Computed values

crystal; symmetry; case; theory; energy relative to the R3m order with 38% unlike pairs [meV/atom]
ordered In0.375Ga0.625As; R3m, rhombohedral; R3m ordered phase, 25% dissimilar pairs; PET-OMAD-S (machine-learned potential); -0.072